Relaxed structures from a DFT study of the reaction O-H* + O-Al(OMe)2* → (O)2Al(OMe)* + MeOH (later ligand exchange; following O-H* + Al(OMe)3 → O-Al(OMe)2* + MeOH; the grafted Al is bonded to one O and one OH of the surface) on amorphous SiO2 with 4.1 OH per nm²

They can include metastable forms, forms that only their symmetry keeps from distorting, and reference structures, such as a clean host or a free molecule. Many lattices were held, and may come from another functional. Learned potentials proposed many of the starting structures, and made any amorphous part.

A slab (1 Al, 2 C, 17 H, 62 O and 29 Si atoms), relaxed in r2SCAN+rVV10 with the first 34 atoms held:
111
Lattice="12.0481 0 0 -0.1842 12.0409 0 0 0 27.5" pbc="T T F"
H 6.495 8.504 6
H 1.397 2.37 6.221
H 5.891 4.253 6.189
H 11.44 11.547 6.235
O 0.269 11.591 6.618
O 0.771 2.226 6.933
O 8.161 3.645 7.092
H 10.633 4.226 7.212
Si 6.606 3.958 7.436
Si 6.571 8.685 7.449
Si 0.771 0.764 7.654
O 7.192 10.182 7.743
H 2.94 4.14 7.884
Si 9.444 3.98 8.027
O 5.941 2.668 8.148
O 7.549 7.546 8.092
O 5.076 8.57 8.086
O 2.237 0.405 8.21
O 6.488 5.182 8.481
O 9.145 0.083 8.704
O 11.695 0.874 8.784
O 9.067 5.368 8.81
O 3.884 10.753 8.875
O 9.703 2.679 8.951
Si 7.654 6.183 8.968
Si 7.948 10.878 9
Si 3.326 0.06 9.347
Si 10.2 1.178 9.301
Si 4.285 9.267 9.312
O 8.806 9.659 9.647
O 2.968 8.441 9.835
O 6.863 11.426 10.101
O 5.329 9.28 10.562
O 2.308 11.819 10.685
Si 3.005 4.299 9.329
O 3.002 5.895 9.462
O 4.472 1.165 9.66
Si 5.355 2.521 9.662
O 4.377 3.752 9.987
O 1.799 3.59 10.149
O 7.324 6.411 10.541
Si 2.844 7.022 10.578
O 6.531 2.642 10.786
O 10.347 1.095 10.902
Si 9.197 9.481 11.22
O 1.404 6.793 11.288
O 10.679 10.007 11.515
O 11.733 3.277 11.555
O 4.133 7.031 11.579
Si 1.303 3.317 11.672
O 8.997 7.965 11.719
Si 7.106 11.496 11.704
O 9.047 3.193 11.76
Si 10.455 2.365 11.912
Si 4.958 8.403 11.913
O 7.958 0.875 12.02
Si 7.614 2.448 11.972
Si 7.655 7.085 11.964
Si 2.013 0.29 12.14
O 8.178 10.369 12.11
O 1.961 1.923 12.216
O 0.333 11.8 12.362
O 6.405 7.99 12.496
O 1.708 4.578 12.638
O 5.867 11.341 12.733
Si 1.184 6.124 12.761
Si 11.451 10.575 12.817
O 3.981 9.268 12.857
O 7.945 6.048 13.179
O 0.272 9.319 13.334
O 2.766 11.629 13.265
O 10.699 1.828 13.403
O 11.727 6.149 13.365
O 7.119 2.781 13.485
O 1.986 7.176 13.721
O 10.423 11.221 13.92
Si 3.367 10.285 13.96
Si 1.185 8.455 14.371
Si 5.938 11.303 14.385
Si 10.317 0.69 14.485
H 8.017 10.483 14.595
Si 8.282 6.498 14.71
O 8.726 0.899 14.755
Si 7.4 1.837 14.795
O 9.735 7.192 14.752
O 6.2 0.775 14.939
Si 11.241 6.577 14.885
O 2.292 9.504 14.89
O 7.117 10.299 14.894
O 4.564 10.702 14.946
H 7.046 8.335 15.198
O 7.146 7.389 15.4
O 0.16 7.785 15.425
O 8.461 5.126 15.648
H 7.823 4.34 15.661
O 11.145 0.897 15.849
O 11.224 5.322 15.862
O 7.463 2.851 16.059
H 10.89 1.712 16.318
H 8.321 2.788 16.596
Al 9.9 4.861 16.858
O 9.766 3.123 17.15
O 9.641 5.821 18.223
H 7.765 6.686 18.426
H 9.394 1.638 18.543
C 9.935 2.585 18.473
H 10.994 2.398 18.67
C 8.507 6.115 18.999
H 9.555 3.276 19.23
H 8.014 5.206 19.377
H 8.804 6.716 19.865

A slab (1 Al, 2 C, 17 H, 62 O and 29 Si atoms), relaxed in r2SCAN+rVV10 with the first 34 atoms held:
111
Lattice="12.0481 0 0 -0.1842 12.0409 0 0 0 27.5" pbc="T T F"
H 6.495 8.504 6
H 1.397 2.37 6.221
H 5.891 4.253 6.189
H 11.44 11.547 6.235
O 0.269 11.591 6.618
O 0.771 2.226 6.933
O 8.161 3.645 7.092
H 10.633 4.226 7.212
Si 6.606 3.958 7.436
Si 6.571 8.685 7.449
Si 0.771 0.764 7.654
O 7.192 10.182 7.743
H 2.94 4.14 7.884
Si 9.444 3.98 8.027
O 5.941 2.668 8.148
O 7.549 7.546 8.092
O 5.076 8.57 8.086
O 2.237 0.405 8.21
O 6.488 5.182 8.481
O 9.145 0.083 8.704
O 11.695 0.874 8.784
O 9.067 5.368 8.81
O 3.884 10.753 8.875
O 9.703 2.679 8.951
Si 7.654 6.183 8.968
Si 7.948 10.878 9
Si 3.326 0.06 9.347
Si 10.2 1.178 9.301
Si 4.285 9.267 9.312
O 8.806 9.659 9.647
O 2.968 8.441 9.835
O 6.863 11.426 10.101
O 5.329 9.28 10.562
O 2.308 11.819 10.685
Si 2.989 4.29 9.329
O 2.975 5.886 9.455
O 4.477 1.165 9.665
Si 5.358 2.528 9.677
O 4.366 3.754 9.984
O 1.785 3.567 10.145
O 7.313 6.451 10.524
Si 2.844 7.017 10.571
O 10.305 1.074 10.905
O 6.494 2.674 10.858
Si 9.225 9.506 11.212
O 1.409 6.793 11.291
O 10.712 10.017 11.49
O 11.724 3.221 11.576
O 4.151 7.009 11.551
Si 1.296 3.288 11.672
O 9.009 7.996 11.719
Si 7.09 11.467 11.708
O 9.026 3.17 11.789
Si 10.431 2.329 11.932
Si 7.655 7.134 11.934
Si 4.946 8.396 11.904
Si 7.587 2.448 12.044
Si 2.027 0.276 12.149
O 7.854 0.87 12.075
O 8.229 10.409 12.104
O 1.977 1.909 12.224
O 0.347 11.792 12.373
O 6.401 8.011 12.497
O 1.694 4.558 12.624
Si 1.169 6.101 12.748
O 5.855 11.188 12.711
O 3.912 9.218 12.826
Si 11.479 10.55 12.812
O 7.971 6.06 13.095
O 11.699 6.135 13.327
O 0.282 9.27 13.296
O 2.774 11.602 13.274
O 10.647 1.78 13.422
O 7.218 2.776 13.622
O 1.967 7.125 13.739
O 10.477 11.166 13.948
Si 3.334 10.23 13.955
Si 1.155 8.409 14.366
Si 5.927 11.177 14.363
Si 10.302 0.624 14.503
H 7.735 4.199 14.57
O 8.698 0.714 14.728
Si 8.247 6.359 14.667
H 8.015 10.496 14.737
O 6.159 0.667 14.849
Si 7.399 1.685 14.899
Si 11.297 6.438 14.906
O 9.736 6.874 14.934
O 2.251 9.468 14.891
O 7.112 10.199 14.907
O 4.557 10.577 14.933
O 8.117 4.803 15.259
H 7.112 8.23 15.267
O 7.152 7.267 15.392
O 0.108 7.746 15.404
O 11.634 5.18 15.817
O 11.102 0.896 15.871
O 7.435 2.507 16.242
H 10.975 4.532 16.187
H 10.872 1.744 16.292
Al 8.319 3.846 16.864
O 10.031 3.494 16.993
H 6.204 6.107 17.872
H 11.646 3.928 18.217
O 7.759 4.765 18.158
C 10.668 3.446 18.284
H 5.705 4.47 18.358
C 6.473 5.242 18.49
H 10.806 2.405 18.591
H 10.066 3.964 19.035
H 6.462 5.555 19.539

A slab (1 Al, 2 C, 17 H, 62 O and 29 Si atoms), relaxed in r2SCAN+rVV10 with the first 34 atoms held:
111
Lattice="12.0481 0 0 -0.1842 12.0409 0 0 0 27.5" pbc="T T F"
H 6.495 8.504 6
H 1.397 2.37 6.221
H 5.891 4.253 6.189
H 11.44 11.547 6.236
O 0.269 11.59 6.618
O 0.771 2.226 6.933
O 8.161 3.645 7.092
H 10.634 4.226 7.212
Si 6.606 3.958 7.436
Si 6.571 8.685 7.449
Si 0.771 0.764 7.654
O 7.192 10.182 7.744
H 2.94 4.14 7.884
Si 9.444 3.98 8.027
O 5.941 2.668 8.148
O 7.549 7.546 8.092
O 5.076 8.57 8.086
O 2.237 0.405 8.21
O 6.488 5.182 8.481
O 9.145 0.083 8.704
O 11.695 0.874 8.784
O 9.067 5.368 8.81
O 3.884 10.753 8.875
O 9.703 2.679 8.951
Si 7.654 6.183 8.968
Si 7.948 10.878 9
Si 3.326 0.06 9.346
Si 10.2 1.178 9.301
Si 4.285 9.267 9.312
O 8.806 9.659 9.647
O 2.968 8.441 9.835
O 6.863 11.426 10.101
O 5.329 9.28 10.562
O 2.308 11.819 10.685
Si 2.989 4.289 9.329
O 2.976 5.886 9.454
O 4.477 1.165 9.665
Si 5.358 2.528 9.677
O 4.366 3.754 9.985
O 1.785 3.567 10.145
O 7.313 6.451 10.523
Si 2.845 7.016 10.571
O 10.306 1.075 10.905
O 6.494 2.673 10.859
Si 9.225 9.506 11.211
O 1.41 6.794 11.29
O 10.713 10.016 11.487
O 11.724 3.222 11.576
O 4.152 7.009 11.551
Si 1.296 3.288 11.671
O 9.01 7.995 11.718
Si 7.091 11.467 11.708
O 9.027 3.17 11.788
Si 10.431 2.329 11.932
Si 7.656 7.134 11.934
Si 4.947 8.395 11.904
Si 7.588 2.448 12.044
Si 2.027 0.276 12.149
O 7.857 0.869 12.075
O 8.229 10.408 12.103
O 1.977 1.909 12.224
O 0.346 11.792 12.372
O 6.401 8.01 12.497
O 1.694 4.558 12.623
Si 1.17 6.102 12.747
O 5.856 11.191 12.713
O 3.915 9.219 12.827
Si 11.479 10.55 12.809
O 7.975 6.06 13.094
O 11.7 6.136 13.326
O 0.284 9.271 13.294
O 2.773 11.602 13.273
O 10.645 1.78 13.422
O 7.221 2.776 13.623
O 1.968 7.125 13.739
O 10.474 11.163 13.943
Si 3.336 10.231 13.955
Si 1.158 8.41 14.365
Si 5.927 11.18 14.365
Si 10.303 0.621 14.501
H 7.743 4.197 14.566
O 8.699 0.713 14.729
Si 8.252 6.358 14.666
H 8.014 10.503 14.75
O 6.16 0.669 14.853
Si 7.401 1.686 14.901
Si 11.301 6.441 14.906
O 9.74 6.876 14.934
O 2.253 9.469 14.891
O 7.111 10.201 14.91
O 4.557 10.58 14.934
O 8.128 4.801 15.255
H 7.114 8.227 15.267
O 7.155 7.263 15.392
O 0.111 7.749 15.403
O 11.642 5.186 15.821
O 11.107 0.887 15.867
O 7.442 2.51 16.243
H 10.991 4.522 16.174
H 10.876 1.735 16.289
Al 8.348 3.84 16.855
O 10.057 3.458 16.96
H 6.362 6.207 17.924
H 11.752 3.69 18.126
C 10.705 3.402 18.246
O 7.847 4.779 18.156
H 5.798 4.618 18.491
H 10.66 2.383 18.642
C 6.618 5.345 18.551
H 10.224 4.083 18.953
H 6.693 5.685 19.588

A slab (1 Al, 2 C, 17 H, 62 O and 29 Si atoms), relaxed in r2SCAN+rVV10 with the first 34 atoms held:
111
Lattice="12.0481 0 0 -0.1842 12.0409 0 0 0 27.5" pbc="T T F"
H 6.495 8.504 6
H 1.397 2.37 6.221
H 5.891 4.253 6.189
H 11.44 11.547 6.235
O 0.269 11.591 6.618
O 0.771 2.226 6.933
O 8.161 3.645 7.092
H 10.633 4.226 7.212
Si 6.606 3.958 7.436
Si 6.571 8.685 7.449
Si 0.771 0.764 7.654
O 7.192 10.182 7.743
H 2.94 4.14 7.884
Si 9.444 3.98 8.027
O 5.941 2.668 8.148
O 7.549 7.546 8.092
O 5.076 8.57 8.086
O 2.237 0.405 8.21
O 6.488 5.182 8.481
O 9.145 0.083 8.704
O 11.695 0.874 8.784
O 9.067 5.368 8.81
O 3.884 10.753 8.875
O 9.703 2.679 8.951
Si 7.654 6.183 8.968
Si 7.948 10.878 9
Si 3.326 0.06 9.347
Si 10.2 1.178 9.301
Si 4.285 9.267 9.312
O 8.806 9.659 9.647
O 2.968 8.441 9.835
O 6.863 11.426 10.101
O 5.329 9.28 10.562
O 2.308 11.819 10.685
Si 3.006 4.299 9.329
O 3.007 5.895 9.46
O 4.472 1.164 9.66
Si 5.356 2.52 9.662
O 4.377 3.75 9.988
O 1.799 3.592 10.15
O 7.324 6.412 10.54
Si 2.846 7.021 10.576
O 6.532 2.641 10.785
O 10.347 1.095 10.902
Si 9.196 9.481 11.22
O 1.406 6.791 11.284
O 10.677 10.009 11.515
O 11.733 3.276 11.555
O 4.134 7.031 11.579
Si 1.302 3.317 11.672
O 8.998 7.965 11.719
Si 7.105 11.496 11.705
O 9.047 3.192 11.761
Si 10.455 2.364 11.913
Si 4.959 8.403 11.913
O 7.958 0.874 12.02
Si 7.613 2.447 11.972
Si 7.656 7.085 11.963
Si 2.013 0.29 12.14
O 8.175 10.368 12.11
O 1.961 1.923 12.215
O 0.332 11.801 12.363
O 6.406 7.99 12.496
O 1.704 4.578 12.64
O 5.866 11.343 12.734
Si 1.183 6.125 12.756
Si 11.448 10.578 12.818
O 3.982 9.267 12.858
O 7.947 6.047 13.176
O 0.267 9.32 13.336
O 2.765 11.628 13.265
O 10.699 1.828 13.405
O 11.721 6.155 13.352
O 7.115 2.78 13.483
O 1.982 7.176 13.719
O 10.42 11.223 13.92
Si 3.366 10.284 13.961
Si 1.183 8.455 14.368
Si 5.937 11.304 14.386
Si 10.313 0.692 14.488
H 8.014 10.483 14.593
Si 8.28 6.494 14.708
O 8.723 0.902 14.755
Si 7.396 1.84 14.796
O 9.731 7.197 14.756
O 6.198 0.776 14.94
Si 11.237 6.577 14.873
O 2.29 9.503 14.889
O 7.115 10.299 14.893
O 4.563 10.703 14.946
H 7.038 8.328 15.19
O 7.143 7.384 15.396
O 0.156 7.783 15.422
O 8.47 5.123 15.642
H 7.821 4.345 15.671
O 11.22 5.322 15.848
O 11.14 0.892 15.853
O 7.458 2.856 16.057
H 10.882 1.699 16.335
H 8.315 2.794 16.596
Al 9.906 4.841 16.856
O 9.754 3.114 17.157
H 10.605 7.54 18.045
H 8.831 7.625 18.156
O 9.624 5.712 18.278
H 9.264 1.659 18.546
C 9.85 2.58 18.492
C 9.72 7.096 18.522
H 10.893 2.346 18.726
H 9.473 3.298 19.224
H 9.797 7.272 19.6

A slab (1 Al, 2 C, 17 H, 62 O and 29 Si atoms), relaxed in r2SCAN+rVV10 with the first 34 atoms held:
111
Lattice="12.0481 0 0 -0.1842 12.0409 0 0 0 27.5" pbc="T T F"
H 6.495 8.504 6
H 1.397 2.37 6.221
H 5.891 4.253 6.189
H 11.44 11.547 6.235
O 0.269 11.591 6.618
O 0.771 2.226 6.933
O 8.161 3.645 7.092
H 10.633 4.226 7.212
Si 6.606 3.958 7.436
Si 6.571 8.685 7.449
Si 0.771 0.764 7.654
O 7.192 10.182 7.743
H 2.94 4.14 7.884
Si 9.444 3.98 8.027
O 5.941 2.668 8.148
O 7.549 7.546 8.092
O 5.076 8.57 8.086
O 2.237 0.405 8.21
O 6.488 5.182 8.481
O 9.145 0.083 8.704
O 11.695 0.874 8.784
O 9.067 5.368 8.81
O 3.884 10.753 8.875
O 9.703 2.679 8.951
Si 7.654 6.183 8.968
Si 7.948 10.878 9
Si 3.326 0.06 9.347
Si 10.2 1.178 9.301
Si 4.285 9.267 9.312
O 8.806 9.659 9.647
O 2.968 8.441 9.835
O 6.863 11.426 10.101
O 5.329 9.28 10.562
O 2.308 11.819 10.685
Si 3.007 4.298 9.329
O 3.008 5.894 9.459
O 4.473 1.164 9.661
Si 5.357 2.52 9.662
O 4.377 3.75 9.988
O 1.799 3.591 10.149
O 7.322 6.412 10.54
Si 2.847 7.021 10.575
O 6.532 2.64 10.787
O 10.346 1.095 10.902
Si 9.196 9.481 11.22
O 1.406 6.791 11.283
O 10.676 10.01 11.515
O 11.733 3.274 11.557
O 4.134 7.03 11.579
Si 1.303 3.316 11.672
O 8.998 7.965 11.718
Si 7.105 11.495 11.705
O 9.046 3.191 11.763
Si 10.455 2.363 11.914
Si 4.959 8.402 11.913
O 7.958 0.873 12.021
Si 7.613 2.445 11.974
Si 7.655 7.085 11.962
Si 2.013 0.29 12.14
O 8.175 10.367 12.111
O 1.962 1.923 12.216
O 0.332 11.801 12.364
O 6.406 7.991 12.496
O 1.705 4.578 12.638
O 5.866 11.34 12.735
Si 1.182 6.124 12.754
Si 11.448 10.578 12.819
O 3.98 9.266 12.857
O 7.946 6.046 13.174
O 0.266 9.319 13.335
O 2.765 11.628 13.265
O 10.7 1.827 13.407
O 11.721 6.153 13.35
O 7.114 2.777 13.485
O 1.981 7.175 13.717
O 10.422 11.223 13.923
Si 3.365 10.283 13.96
Si 1.181 8.454 14.367
Si 5.936 11.301 14.387
Si 10.313 0.692 14.491
H 8.013 10.48 14.602
Si 8.279 6.49 14.707
O 8.722 0.899 14.757
Si 7.395 1.837 14.798
O 9.73 7.193 14.756
O 6.198 0.771 14.942
Si 11.236 6.573 14.872
O 2.289 9.502 14.889
O 7.113 10.294 14.897
O 4.562 10.699 14.946
H 7.034 8.321 15.188
O 7.143 7.378 15.397
O 0.155 7.78 15.421
O 8.47 5.118 15.638
H 7.822 4.339 15.669
O 11.22 5.318 15.847
O 11.137 0.893 15.857
O 7.458 2.852 16.06
H 10.879 1.697 16.344
H 8.312 2.787 16.604
Al 9.904 4.843 16.856
O 9.751 3.116 17.169
H 10.646 7.527 18.062
H 8.873 7.654 18.15
O 9.621 5.721 18.272
H 9.568 1.556 18.512
C 9.852 2.611 18.515
C 9.745 7.102 18.526
H 10.881 2.696 18.874
H 9.197 3.169 19.187
H 9.812 7.269 19.605

A slab (1 Al, 2 C, 17 H, 62 O and 29 Si atoms), relaxed in r2SCAN+rVV10 with the first 34 atoms held:
111
Lattice="12.0481 0 0 -0.1842 12.0409 0 0 0 27.5" pbc="T T F"
H 6.495 8.504 6
H 1.397 2.37 6.221
H 5.891 4.253 6.189
H 11.44 11.547 6.235
O 0.269 11.591 6.618
O 0.771 2.226 6.933
O 8.161 3.645 7.092
H 10.633 4.226 7.212
Si 6.606 3.958 7.436
Si 6.571 8.685 7.449
Si 0.771 0.764 7.654
O 7.192 10.182 7.743
H 2.94 4.14 7.884
Si 9.444 3.98 8.027
O 5.941 2.668 8.148
O 7.549 7.546 8.092
O 5.076 8.57 8.086
O 2.237 0.405 8.21
O 6.488 5.182 8.481
O 9.145 0.083 8.704
O 11.695 0.874 8.784
O 9.067 5.368 8.81
O 3.884 10.753 8.875
O 9.703 2.679 8.951
Si 7.654 6.183 8.968
Si 7.948 10.878 9
Si 3.326 0.06 9.347
Si 10.2 1.178 9.301
Si 4.285 9.267 9.312
O 8.806 9.659 9.647
O 2.968 8.441 9.835
O 6.863 11.426 10.101
O 5.329 9.28 10.562
O 2.308 11.819 10.685
Si 3.014 4.301 9.33
O 3.005 5.895 9.464
O 4.471 1.166 9.66
Si 5.359 2.518 9.663
O 4.386 3.754 9.988
O 1.811 3.587 10.152
O 7.326 6.41 10.54
Si 2.844 7.023 10.581
O 6.534 2.623 10.792
O 10.352 1.096 10.902
Si 9.196 9.468 11.217
O 1.405 6.789 11.292
O 11.739 3.282 11.545
O 10.68 10.001 11.496
O 4.133 7.031 11.582
O 9.05 3.192 11.749
Si 1.309 3.319 11.672
O 9.001 7.955 11.714
Si 7.112 11.493 11.702
Si 10.46 2.373 11.901
Si 4.966 8.4 11.913
O 7.974 0.867 12.037
Si 7.623 2.441 11.974
Si 7.661 7.07 11.974
Si 2.011 0.288 12.14
O 8.177 10.361 12.108
O 1.958 1.921 12.222
O 0.327 11.805 12.364
O 6.413 7.994 12.489
O 1.705 4.577 12.645
O 5.867 11.348 12.726
Si 1.178 6.124 12.766
Si 11.444 10.572 12.799
O 3.988 9.268 12.857
O 7.937 6.033 13.179
O 0.275 9.327 13.323
O 2.765 11.627 13.264
O 10.709 1.841 13.398
O 11.721 6.141 13.37
O 7.142 2.775 13.49
O 1.978 7.178 13.726
O 10.382 11.214 13.878
Si 3.372 10.283 13.959
Si 1.179 8.461 14.367
H 8.01 10.398 14.45
Si 5.952 11.293 14.375
Si 10.335 0.684 14.459
Si 8.251 6.464 14.737
O 9.705 7.225 14.716
O 8.778 0.956 14.831
Si 7.412 1.845 14.805
Si 11.2 6.604 14.87
O 2.292 9.506 14.887
O 7.141 10.292 14.859
O 4.572 10.709 14.941
O 6.242 0.754 14.95
H 7.045 8.356 15.117
O 7.119 7.421 15.36
O 0.138 7.805 15.413
O 8.398 5.161 15.687
O 11.281 0.809 15.768
H 7.508 3.801 15.868
O 11.177 5.38 15.894
H 11.419 1.703 16.095
O 7.415 2.831 16.098
H 8.796 2.84 16.83
Al 9.758 5.005 16.808
O 9.691 3.188 17.162
H 10.613 7.486 18.315
H 10.056 1.563 18.39
O 9.621 5.65 18.37
C 9.999 2.647 18.478
H 8.848 7.571 18.527
H 10.96 3.059 18.777
C 9.747 6.994 18.779
H 9.234 2.956 19.189
H 9.881 7.032 19.865

A slab (1 Al, 1 C, 13 H, 61 O and 29 Si atoms), relaxed in r2SCAN+rVV10 with the first 34 atoms held:
105
Lattice="12.0481 0 0 -0.1842 12.0409 0 0 0 27.5" pbc="T T F"
H 6.495 8.504 6
H 1.397 2.37 6.221
H 5.891 4.253 6.189
H 11.44 11.547 6.235
O 0.269 11.591 6.618
O 0.771 2.226 6.933
O 8.161 3.645 7.092
H 10.633 4.226 7.212
Si 6.606 3.958 7.436
Si 6.571 8.685 7.449
Si 0.771 0.764 7.654
O 7.192 10.182 7.743
H 2.94 4.14 7.884
Si 9.444 3.98 8.027
O 5.941 2.668 8.148
O 7.549 7.546 8.092
O 5.076 8.57 8.086
O 2.237 0.405 8.21
O 6.488 5.182 8.481
O 9.145 0.083 8.704
O 11.695 0.874 8.784
O 9.067 5.368 8.81
O 3.884 10.753 8.875
O 9.703 2.679 8.951
Si 7.654 6.183 8.968
Si 7.948 10.878 9
Si 3.326 0.06 9.347
Si 10.2 1.178 9.301
Si 4.285 9.267 9.312
O 8.806 9.659 9.647
O 2.968 8.441 9.835
O 6.863 11.426 10.101
O 5.329 9.28 10.562
O 2.308 11.819 10.685
Si 3.009 4.299 9.315
O 3.011 5.896 9.428
O 4.464 1.167 9.653
Si 5.343 2.522 9.655
O 4.376 3.76 9.983
O 1.803 3.569 10.111
O 7.326 6.438 10.527
Si 2.84 7.012 10.55
O 6.492 2.627 10.796
O 10.329 1.118 10.894
O 1.38 6.762 11.218
Si 9.146 9.524 11.263
O 11.714 3.328 11.464
Si 1.287 3.31 11.627
O 4.122 7.012 11.561
O 8.976 3.233 11.685
O 9.006 7.99 11.728
O 10.538 10.157 11.743
Si 7.041 11.51 11.712
Si 10.408 2.448 11.818
Si 4.968 8.372 11.908
O 7.933 0.875 12.029
Si 7.577 2.447 11.975
Si 7.69 7.071 11.959
Si 1.995 0.274 12.14
O 8.04 10.328 12.124
O 1.917 1.911 12.196
O 0.327 11.782 12.398
O 6.396 7.902 12.525
O 1.727 4.568 12.586
Si 1.169 6.106 12.695
O 5.786 11.391 12.728
O 3.993 9.229 12.864
Si 11.368 10.707 13.029
O 8.071 5.95 13.056
O 10.619 1.964 13.309
O 11.732 6.043 13.34
O 2.745 11.588 13.256
O 7.066 2.786 13.487
O 1.911 7.231 13.617
O 0.049 9.372 13.596
Si 3.334 10.236 13.953
O 10.553 11.535 14.209
Si 1.094 8.419 14.409
Si 5.871 11.312 14.384
Si 10.268 1.042 14.573
Si 8.515 5.898 14.61
H 7.982 10.654 14.717
O 8.644 0.954 14.755
Si 7.285 1.834 14.804
O 6.081 0.792 14.937
Si 11.359 6.302 14.934
O 9.809 6.807 14.9
O 2.248 9.453 14.873
O 7.079 10.38 14.908
O 4.515 10.669 14.949
O 8.99 4.354 15.038
H 8.179 3.88 15.445
H 6.66 6.923 15.353
O 0.211 7.564 15.477
O 7.273 6.221 15.585
O 10.831 1.933 15.781
O 11.517 4.95 15.777
O 7.292 2.861 16.079
Al 10.454 3.617 16.117
H 7.903 2.731 16.84
O 9.547 3.538 17.583
H 8.247 5.132 17.938
C 9.145 4.658 18.356
H 9.936 5.417 18.412
H 8.919 4.332 19.375

A slab (1 Al, 1 C, 13 H, 61 O and 29 Si atoms), relaxed in r2SCAN+rVV10 with the first 34 atoms held:
105
Lattice="12.0481 0 0 -0.1842 12.0409 0 0 0 27.5" pbc="T T F"
H 6.495 8.504 6
H 1.397 2.37 6.221
H 5.891 4.253 6.189
H 11.44 11.547 6.235
O 0.269 11.591 6.618
O 0.771 2.226 6.933
O 8.161 3.645 7.092
H 10.633 4.226 7.212
Si 6.606 3.958 7.436
Si 6.571 8.685 7.449
Si 0.771 0.764 7.654
O 7.192 10.182 7.743
H 2.94 4.14 7.884
Si 9.444 3.98 8.027
O 5.941 2.668 8.148
O 7.549 7.546 8.092
O 5.076 8.57 8.086
O 2.237 0.405 8.21
O 6.488 5.182 8.481
O 9.145 0.083 8.704
O 11.695 0.874 8.784
O 9.067 5.368 8.81
O 3.884 10.753 8.875
O 9.703 2.679 8.951
Si 7.654 6.183 8.968
Si 7.948 10.878 9
Si 3.326 0.06 9.347
Si 10.2 1.178 9.301
Si 4.285 9.267 9.312
O 8.806 9.659 9.647
O 2.968 8.441 9.835
O 6.863 11.426 10.101
O 5.329 9.28 10.562
O 2.308 11.819 10.685
Si 3.011 4.299 9.315
O 3.014 5.896 9.428
O 4.463 1.167 9.652
Si 5.343 2.521 9.655
O 4.377 3.759 9.983
O 1.804 3.569 10.111
O 7.326 6.437 10.528
Si 2.841 7.012 10.55
O 6.494 2.619 10.794
O 10.333 1.119 10.894
O 1.379 6.76 11.215
Si 9.144 9.524 11.264
O 11.715 3.33 11.464
Si 1.288 3.311 11.628
O 4.122 7.013 11.562
O 8.974 3.235 11.677
O 9.006 7.989 11.727
O 10.536 10.157 11.747
Si 7.042 11.512 11.712
Si 10.407 2.452 11.815
Si 4.97 8.372 11.908
O 7.941 0.873 12.032
Si 7.579 2.445 11.973
Si 7.69 7.071 11.959
Si 1.995 0.273 12.141
O 8.036 10.326 12.123
O 1.916 1.911 12.196
O 0.327 11.782 12.403
O 6.397 7.902 12.525
O 1.729 4.569 12.586
Si 1.169 6.106 12.693
O 5.785 11.401 12.727
O 3.997 9.23 12.866
Si 11.364 10.71 13.033
O 8.072 5.952 13.058
O 10.609 1.974 13.309
O 11.733 6.041 13.34
O 2.746 11.588 13.256
O 7.064 2.786 13.48
O 1.909 7.236 13.613
O 0.043 9.377 13.607
Si 3.337 10.238 13.954
O 10.545 11.542 14.208
Si 1.094 8.42 14.41
Si 5.871 11.325 14.384
Si 10.271 1.052 14.576
Si 8.511 5.91 14.615
H 7.986 10.696 14.73
O 8.649 0.984 14.784
Si 7.279 1.856 14.815
O 6.081 0.803 14.939
Si 11.358 6.3 14.934
O 9.81 6.812 14.898
O 2.25 9.453 14.873
O 7.086 10.4 14.905
O 4.518 10.675 14.948
O 8.972 4.357 15.04
H 8.136 3.897 15.425
H 6.662 6.943 15.358
O 0.216 7.557 15.478
O 7.271 6.235 15.587
O 10.865 1.942 15.773
O 11.502 4.942 15.771
O 7.255 2.899 16.069
Al 10.413 3.623 16.083
H 7.908 2.873 16.82
O 9.421 3.533 17.508
H 10.225 1.967 18.63
C 9.816 2.977 18.753
H 10.572 3.604 19.238
H 8.948 2.925 19.416
